DFT results

At the r2SCAN level, Sr2CaHgB4O10 (P-1, #2) shows a volume per atom of 13.1 Å3/atom.

At the r2SCAN+rVV10 level, ordered Sb2Te0.5Se2.5 (P2_1/m, #11) shows a K_0 of 27 GPa.

According to HSE06, KBaBiUO7 (P2_1/m, #11) has a volume per atom of 16.4 Å3/atom.

At the r2SCAN level, PbGdFeTiO6 (Pc) shows a net magnetic moment μ of 0.00 Bohr magnetons per atom.

According to r2SCAN, a (001)-oriented surface of lead chromium oxide PbCrO4 (I4_1/a, #88) (treated as non-magnetic) has a surface energy γ of 0.30 J m⁻².

At the r2SCAN level, the lithium nickel rhodium hydride Li2Ni6RhH9 (P-3m1, #164) shows a formation energy from the elements of -0.09 eV per atom.

At the Boltzmann equation in r2SCAN level, ordered Ga0.5Al1.5O3 (Cm, #8) (temperature: 300, grain: 20) shows a mean κ_lat at T = 300 K obtained by solving the phonon Boltzmann equation with r2SCAN force constants of 26.09 W/(m K), a lattice contribution to the thermal conductivity along the least conducting axis at 300 K, calculated by solving the BTE with the r²SCAN functional of 18.54 W/(m K), a ratio of κ_L in the most conductive direction to that in the least conductive at 300 K (Boltzmann transport, r²SCAN) of 1.96, a r2SCAN Boltzmann-equation mean phonon linewidth relative to frequency at 300 K of 0.83 %, a wave-like tunneling fraction of the lattice thermal conductivity at 300 K from the Boltzmann transport equation with r2SCAN of 1.28 % and a r2SCAN orientationally averaged lattice thermal conductivity κ_lat for 20 nm grains at 300 K of 8.5 W/(m K).

At the Boltzmann equation in r2SCAN+U level, the magnesium manganese oxide Mg4MnO5 (R-3m, #166) (temperature: 300, grain: 20) (remark: without scattering by spins) shows a directionally averaged κ_L at 300 K (BTE, r2SCAN+U) of 17.51 W/(m K), a smallest principal value of the lattice thermal conductivity tensor at 300 K from the Boltzmann transport equation with r²SCAN+U of 11.06 W/(m K), a ratio of κ_ph along the most conductive direction to that along the least conductive (300 K, Boltzmann equation, r²SCAN+U) of 1.87 and an orientationally averaged lattice contribution to the thermal conductivity for a crystallite size of 20 nm at 300 K (DFT+U, r2SCAN functional) of 8.5 W/(m K).

According to r2SCAN, the lithium molybdenum oxide Li4MoO5 (P-1, #2) has a formation energy from the elements of -2.29 eV per atom.

According to r2SCAN+U, MgFeP2O7 (P-1) has a volumetric mass density of 3.48 g/cm3 and an energy relative to competing phases of -3 meV per atom.

At the r2SCAN level, Cu22OTe16 (Cm, #8) shows a formation energy from the elements of -0.07 eV per atom.

At the HSE06 level, MoSi2N4 (P63/mmc) shows a volume per atom of 10.9 Å3/atom.